Q: What does r2SCAN+rVV10 give for (cyclopentadienyl)indium adsorbed on a full inhibitor layer of (dimethylamino)trimethylsilane (bound by SiMe3(NMe2) + H* → SiC3H9* + C2H7N; 2.8 per nm²) on a-SiO2 slab with 4.1 surface OH per nm² (1.45 nm² cell) (remark: one patch of a glass that a learned potential made; the slab has a lower form)?
A: The nearest-neighbor distance from the molecule's H to surface O is 2.38 angstrom, the h(In) of the precursor above the uppermost heavy atom of the unperturbed layer is 1.4 angstrom and the q_Bader of the adsorbed molecule is 0.03 e.

Q: What does PBEsol + Landauer transport give for O at the symmetric (11-21)[1-100] tilt GB in Ru (hcp) (interstitial, 1.19 solute atoms per nm²) (remark: the same calculation in r2SCAN missed its lab check on pure metals' clean boundaries)?
A: The segregation-induced change in GB specific resistance is 0.111 fΩ m², the area-normalized resistance is 0.509 fΩ m², the mean electron reflection probability is 44.3 % and the Landauer–Büttiker conductance per unit area is 0.8697 ×10¹⁵ S/m².